Calculated properties

In2Te3 (Imm2), (130) surface, ending in In over Te, from the bulk band edges by HSE06 => ionization energy 5.69 eV
LiRhCl₄ (P2/m, no. 10) by r2SCAN+rVV10 => layer thickness between outermost atomic planes 2.64 Å, stacking period per layer in the parent crystal 5.57 Å, minimum interlayer atom–atom distance 3.51 Å
bixbyite scandium oxide, P substituting for O, at the chemical potential limit most favorable to the defect by r2SCAN with HSE06 band edges (remark: further charges may be stable) => defect formation enthalpy with the Fermi energy at midgap 3.46 eV
AgCuIn₂S₄ (I-4, no. 82), (1 0 1) surface, terminated by S over In, from the bulk band edges by HSE06 => CBM depth below vacuum 4.88 eV
LiBa₂GaS₄ (P2₁/m, no. 11), (1 0 -4) surface, terminated by half a layer of LiBa₂GaS₄ over LiBa₂GaS₄, from the bulk band edges by r2SCAN+rVV10 => CBM depth below vacuum 2.13 eV
chalcopyrite BeSiN2 (I-42d), Si on N's site, in the growth that favours it most by r2SCAN with HSE06 band edges => defect formation enthalpy with the Fermi energy at midgap 6.72 eV
2H-molybdenum disulfide (P6₃/mmc, no. 194), O substituting for S adjacent to Re substituting for Mo by HSE06 => spin magnetic moment in the +1 charge state 0 μB, spin magnetic moment in the 0 charge state 1 μB
TbRhZn (Pnma), dilute Al solute by r2SCAN (remark: it replaces Zn; with a chemical potential of -0.47 eV for the replaced atom) => heat of solution with respect to the pure elemental solute -1.04 eV
NbRh (P4/mmm, no. 123), (1 0 0) surface, terminated by Rh over Nb by r2SCAN => work function φ 4.14 eV
GaAlN₂ (P3m1, no. 156), N on the Al site, at the chemical potential limit most favorable to the defect by r2SCAN with HSE06 band edges => ΔE_f(q = +2) with the Fermi energy at the VBM 6.32 eV, ΔE_f(q = +1) with the Fermi energy at the VBM 7.17 eV, ΔE_f(q = 0) with the Fermi energy at the VBM 9.10 eV, ΔE_f(q = -1) with the Fermi energy at the VBM 11.56 eV, ΔE_f(q = -2) with the Fermi energy at the VBM 14.73 eV, ΔE_f(q = -4) with the Fermi energy at the VBM 23.54 eV
Ag₂MgSnS₄ (I-4, no. 82), Sr substituting for Ag, 2c site at fractional coordinates (0, 0.5, 0.25), growth optimized for forming this defect by r2SCAN with HSE06 band edges => ΔE_f(q = +1) with the Fermi energy at the VBM -0.05 eV, ΔE_f(q = 0) with the Fermi energy at the VBM 1.83 eV
celestine (strontium sulfate) (Pnma, no. 62), F substituting for O, 4c site at fractional coordinates (0.2, 0.25, 0.54), growth optimized for forming this defect by r2SCAN with HSE06 band edges => ΔE_f(q = +1) with the Fermi energy at the VBM -2.08 eV, ΔE_f(q = 0) with the Fermi energy at the VBM 1.20 eV, ΔE_f(q = -1) with the Fermi energy at the VBM 4.79 eV
strontium nitride fluoride (Fd-3m, no. 227), (2 1 0) surface, terminated by Sr over Sr₂N₂F₂, from the bulk band edges by r2SCAN => ionization energy 2.43 eV
Na3OCl (Pm-3m), (100) surface, ending in half a plane of NaCl over Na2O, from the bulk band edges by r2SCAN => CBM depth below vacuum 1.00 eV
CeNi₄Si (Cmmm, no. 65), (0 1 0) surface, terminated by CeSi over Ni and, on the other side, terminated by Ni over 2 Ni by r2SCAN => mean specific surface energy 1.82 J/m2, tensile surface stress averaged over both faces and all in-plane directions 1.1 N/m
barium hexaselenohypodiphosphate (P2₁/c, no. 14), Cl substituting for Se, Wyckoff 4e, x = 0.15, y = 0.2, z = 0.96 by DD-RSH-CAM (remark: further charges may be stable) => (+/−) defect level above the top of the valence band 1.79 eV, (+/−) defect level below the bottom of the conduction band 1.82 eV
thortveitite-type Mn2P2O7 (C2/m), (010) surface, ending in Mn over 2 O by r2SCAN+U => position of filled surface states above the valence band edge 0.14 eV, lowest empty surface level below the bottom of the conduction band 0.71 eV, half the trace of the surface stress tensor (tensile positive) 0.9 N/m
La₉Ru₄In₅ (I4/mmm, no. 139), dilute P solute by r2SCAN (remark: it replaces Ru; with a chemical potential of -0.2 eV for the replaced atom) => heat of solution with respect to the pure elemental solute -2.37 eV
InGaAs₂ (I-42d, no. 122), Ni substituting for Ga by r2SCAN+rVV10 with HSE06 band edges => PL band width W(300 K) for electron capture by the 0 state 0.22 eV
delafossite SmCuO₂, (11-20) surface, terminated by SmCuO₂ over SmCuO₂ by r2SCAN (remark: 4f levels left out) => position of filled surface states above the valence band edge 0.50 eV, half the trace of the surface stress tensor (tensile positive) -0.4 N/m
Ba₃Cu₂Ag₄ (C2/m, no. 12), (0 0 1) surface, terminated by Ag over Ba by r2SCAN => work function φ 2.71 eV
palladium thiophosphate (P-3m1, no. 164), Cu in an interstitial position, at the chemical potential limit most favorable to the defect by r2SCAN+rVV10 with HSE06 band edges => ΔE_f(q = +1) with the Fermi energy at the VBM -0.40 eV, ΔE_f(q = 0) with the Fermi energy at the VBM 1.58 eV, ΔE_f(q = -1) with the Fermi energy at the VBM 4.99 eV, ΔE_f(q = -2) with the Fermi energy at the VBM 7.44 eV
LaSiO3F (P-62c), (10-12) surface, ending in F over SiO2, from the bulk band edges by HSE06 => ionization energy 8.14 eV
Fe(SO4)2 (C2/m) by HSE06 => computed energy band gap of an isolated layer 0.38 eV